Calculated properties

Crystal & Case & Functional & Remark & Result \\
\hline
Si(100)-(2×1):Cl with one Cl per dimer atom & reaction MoCl5 → MoCl4(Cl)* + Cl* (in which the surface's Si-Cl bond parts, with what it took from the surface in brackets), 1.18 nm² cell & rev-vdW-DF2//r2SCAN+rVV10 & not checked against measurements & reaction energy (from the separated reactants to the adsorbed products) -0.32 eV \\
Cu2O(100) with 5.6 bridging OH per nm² (a model of copper's native oxide), carrying the product of O-H* + Mo(NtBu)2(NMe2)2 → O-Mo(NtBu)2(NMe2)* + HNMe2 & reaction Mo(NtBu)2(NMe2)* + H2 → MoH(NtBu)(NHtBu)(NMe2)*, 1.43 nm² cell & HSE06-D3(BJ)//r2SCAN+rVV10 & not checked against measurements & reaction energy (from the separated reactants to the adsorbed products) 0.32 eV \\
wz-CoO(0001) with 5.7 bridging OH nm⁻², as a model of the native oxide on cobalt & reaction O-H* + Hf(NMe2)4 → O-Hf(NMe2)3* + HNMe2 (Hf(NMe2)4 = tetrakis(dimethylamido)hafnium) at a full inhibitor layer of butylphosphonic acid (bound by BuPO3H2 → PC4H10O3* + H*; 2.8 per nm²), 1.40 nm² cell & HSE06-D3(BJ)//r2SCAN+rVV10 & not checked against measurements; a product has no bond to the surface, and might desorb; a surface atom is drawn up, over an unknown barrier; other bonds change too & reaction energy (from the separated reactants to the adsorbed products) -1.85 eV; reaction energy (from the separated reactants to the separated products) -1.35 eV \\
bare Cu(111) & reaction Ru(chd)(CO)3 → Ru(CO)3* + chd* (Ru(chd)(CO)3 = tricarbonyl(1,3-cyclohexadiene)ruthenium) at a full inhibitor layer of 3-hexyne (bound by hexyne → C6H9* + ½ H2; 2.7 per nm²), less one molecule per cell,, 1.48 nm² cell & r2SCAN+rVV10 & not checked against measurements; the inhibitors move aside, over an unknown barrier & reaction energy (from the separated reactants to the adsorbed products) -0.92 eV \\
a-MoO$_{3}$ with 4.1 OH/nm² (Mo native oxide model) & reaction C2H3O2* + H2 → AcOH + H* at a full inhibitor layer of acetic acid (bound by AcOH + OH* → C2H3O2* + H2O; 4.1 per nm²), 1.46 nm² cell & r2SCAN+rVV10 & this method missed its lab check on layers' densities and losses; one patch of a glass that a learned potential made; the reference surface relaxed to a lower form & reaction energy (from the separated reactants to the separated products) 1.06 eV \\
amorphous HfO$_{2}$ surface bearing 6.7 OH groups per nm² & reaction O-[C4H12NSi]* + Hf(NO3)4 → O-Hf(NO3)3* + [C4H12NSi]NO3 at a full inhibitor layer of bis(dimethylamino)dimethylsilane (bound by SiMe2(NMe2)2 + H* → SiC4H12N* + C2H7N; 1.7 per nm²), 1.19 nm² cell & optB88-vdW//r2SCAN+rVV10 & not checked against measurements; one patch of a glass that a learned potential made & reaction energy (from the separated reactants to the adsorbed products) -0.49 eV; reaction energy (from the separated reactants to the separated products) -0.04 eV \\
clean W(110) & reaction C5H7N2* + H2O → IMe + OH* at a full inhibitor layer of 1,3-dimethylimidazol-2-ylidene (bound by IMe → C5H7N2* + ½ H2; 3.4 per nm²), 1.48 nm² cell & RPBE//r2SCAN+rVV10 & r2SCAN+rVV10 missed its lab check on layers' densities and losses & reaction energy (from the separated reactants to the separated products, with the surface annealed) -1.06 eV \\
disordered RuO2 layer on Ru(0001), with 3.8 OH per nm² (a model of ruthenium's native oxide) & reaction Mo(NtBu)2(NMe2)2 → C12H29MoN4* + H* (by C-H scission; Mo(NtBu)2(NMe2)2 = bis(tert-butylimido)bis(dimethylamido)molybdenum), 1.57 nm² cell & optB88-vdW//r2SCAN+rVV10 & not checked against measurements; its electronic state is in doubt; one patch of a glass that a learned potential made & reaction energy (from the separated reactants to the adsorbed products, with the surface annealed) -2.63 eV \\
amorphous SiO2 with 4.1 OH per nm² & reaction O-H* + Ru(EtCp)2 → O-Ru(EtCp)* + EtCpH (Ru(EtCp)2 = bis(ethylcyclopentadienyl)ruthenium) at a full inhibitor layer of (tert-butyl)(dimethylamino)dimethylsilane (bound by SiMe2(tBu)(NMe2) + H* → SiC6H15* + C2H7N; 2.1 per nm²), less one molecule per cell,, 1.45 nm² cell & rev-vdW-DF2//r2SCAN+rVV10 & not checked against measurements; one patch of a glass that a learned potential made; the slab has a lower form & reaction energy (from the separated reactants to the adsorbed products) 1.15 eV; reaction energy (from the separated reactants to the separated products) 2.17 eV \\
hydroxylated monoclinic ZrO2(-111), with 4.5 bridging OH per nm², carrying the product of O-H* + Ru(cymene)(chd) → O-Ru(cymene)(chd·H)* & reaction Ru(cymene)(chd·H)* + H2 → RuH(cymene)(chd·H)* + H* (with that H on an atom that held the fragment), 1.33 nm² cell & HSE06-D3(BJ)//r2SCAN+rVV10 & not checked against measurements & reaction energy (from the separated reactants to the adsorbed products) -0.24 eV \\
pristine TiN(100) & reaction MoCl5 → MoCl4* + Cl* at a full inhibitor layer of p-toluidine (bound by toluidine → C7H8N* + ½ H2; 5.6 per nm²), less one molecule per cell,, 1.78 nm² cell & rev-vdW-DF2//r2SCAN+rVV10 & not checked against measurements & reaction energy (from the separated reactants to the adsorbed products) 0.50 eV \\
clean Mo(110) & reaction MoO2Cl2 → MoO2Cl* + Cl* at a full inhibitor layer of CF3C2H4SH (bound by CF3C2H4SH → C3H4SF3* + ½ H2; 5.9 per nm²), less one molecule per cell,, 1.54 nm² cell & optB88-vdW//r2SCAN+rVV10 & not checked against measurements; the reference layer relaxed to a lower form & reaction energy (from the separated reactants to the adsorbed products) -2.41 eV \\